Calculated properties

crystal & space group & case & method & remark & result \\
\hline
Ga4N2PAs & Pm & +0.8% biaxial strain in the (010) plane & PBEsol & - & lattice parameter a 5.976 Å; lattice constant b 3.506 Å; c-axis lattice parameter 6.195 Å; calculated density 5.281 g/cm^3; average nearest-neighbor distance 2.079 Å; min. P–1NN distance 2.257 Å \\
monoclinic AlNi & C2/m, monoclinic & - & PBE & - & ⟨d$_{NN}$⟩ (Ni site, 12-fold coordination) 2.623 Å \\
WCrN2 & P-3m1 & - & PBEsol & doubtful & formation energy -0.55 eV atom⁻¹ \\
cubic CoNi$_3$Si$_8$ & Pm-3m, cubic & (001)-plane biaxial strain: +1.5% & MACE-MPA-0 (machine-learned potential) & - & V/N 13.4 Å³ per atom \\
tetragonal CaZrB$_4$C$_4$ & P4/m, tetragonal & - & MACE-MPA-0 (machine-learned potential) & - & Hill shear modulus 105.1 GPa; aggregate Young's modulus Y (VRH) 269.5 GPa; second-order elastic constant C$_{11}$ 557.2 GPa; second-order elastic constant C$_{12}$ 288.8 GPa; second-order elastic constant C$_{13}$ 38.82 GPa; second-order elastic constant C$_{33}$ 257.7 GPa \\
Ti2CuZnSi4 & P-4m2 & - & PBEsol & - & DOS within ~0.2 eV of E$_F$ 0.203 states/eV per atom \\
trigonal PtNi$_3$GeSi & P3m1, trigonal & - & vdW-DF2 & doubtful: it includes the strain energy of another functional's geometry & formation energy -0.05 eV atom⁻¹ \\
NaLaRu2O6 & I-42m & +1.6% biaxial strain in the (001) plane & PBE & doubtful & DOS within ~0.2 eV of E$_F$ 0.480 states/eV per atom; spin polarisation near the Fermi level -47.78 % \\
HfSeTe & - & 2D sheet & r2SCAN & - & valence band maximum below the vacuum level 5.02 eV \\
rhombohedral ordered Sn$_{0.5}$Si$_{0.5}$C & R3m, rhombohedral & - & LDA & - & hole effective mass (harmonic mean over directions) 0.410 m_e \\
MgZnO2 & P3m1 & +2% biaxial strain in the (0001) plane & WC & - & V/N 12.0 Å³ per atom \\
Mg3GeO4 & Cm & - & HSE06@PBE & - & computed E$_g$^dir 3.725 eV \\
monoclinic Rb$_4$Si$_2$GeCS$_2$ & Cm, monoclinic & +2.4% [100] uniaxial strain, lateral dimensions fixed & HSE06@PBE & - & computed E$_g$^dir 1.646 eV \\
BaCrSb2 & I4/mmm & +1.5% uniaxial strain along [001] & r2SCAN & - & DOS within ~0.2 eV of E$_F$ 0.627 states/eV per atom; max. atomic spin moment m$_s$ 3.745 μB \\
trigonal ordered Si$_{0.0625}$Ge$_{0.9375}$ & P3m1, trigonal & - & HSE06 & - & computed E$_g$ 0.65 eV \\
hexagonal Ir$_2$Si & P6$_3$/mmc, hexagonal & at a pressure of 20 GPa & PBEsol & - & V/N 12.8 Å³ per atom \\
tetragonal InGa$_6$AlN$_8$ & P-42m, tetragonal & +2.4% equibiaxial strain in (001), other strain components zero & HSE06@PBE & - & computed E$_g$^dir 2.221 eV \\
tetragonal AlCu & P4/mmm, tetragonal & +2% equibiaxial strain in (110), other strain components zero & PET-OMAD-S (machine-learned potential) & doubtful: it relaxed to a cell whose proportions differ from the given one's by over 8% & energy difference ΔE with respect to the unstrained lattice 8.233 meV atom⁻¹; average in-plane stress (σ$_{xx}$ + σ$_{yy}$)/2 (tensile > 0) 4.849 GPa \\
hexagonal Ca$_2$H$_3$PO$_6$ & P-62m, hexagonal & +2.4% uniaxial strain parallel to [0001] & r2SCAN & - & computed E$_g$^dir 2.112 eV \\
trigonal TiSi$_5$C$_6$ & P3m1, trigonal & - & GFN1-xTB (tight binding) & - & V/N 11.3 Å³ per atom \\
Rb2WCl6 & Fm-3m & on the lattice of Rb2WBr6 & PBE & - & average nearest-neighbor distance 2.708 Å; first-shell ⟨d⟩ at the Cl site 2.394 Å \\
hexagonal Ta$_3$CoPt$_2$Al$_3$ & P-62c, hexagonal & - & PBE & - & V/N 15.7 Å³ per atom \\
hexagonal HfWN$_2$ & P-6m2, hexagonal & - & PBEsol & - & V/N 10.6 Å³ per atom \\
trigonal LaYTe$_3$ & P3m1, trigonal & - & GW (G0W0@PBE) & - & computed E$_g$^dir 1.524 eV \\